According to r²SCAN, CaNi2Sb2 (C2/m) has a L* of 72, an a* of 6, a CIELAB b* of 11 and a C* of 13.
At the r²SCAN level, Cu2Pt3Zn (No. 164) shows a zz component of the Zn electric-field-gradient tensor in its principal axis system of 0.25 ×10²¹ V/m², an EFG asymmetry (Zn) of 0.00, an abs(C_Q) for Zn of 0.750 MHz and a highest Zn NQR frequency of 0.225 MHz.
According to r²SCAN, CsO6TeU (No. 74) has an n-type DOS effective mass of 1.6 mₑ, an electron effective density of states (Nc) at room temperature of 5e+19 per cm³, an energy of the next same-spin conduction band above the lowest conduction band of 0.92 eV, an effective hole mass for density of states calculations of 38 mₑ, a N_v at room temperature of 5.9e+21 per cm³ and a splitting between the top valence band and the next same-spin band of 1.63 eV.
At the HSE06 level, CoCrSbO6 (P42nm) shows a calculated lowest direct bandgap of 2.29 eV and a calculated E_g (with SOC) of 2.21 eV.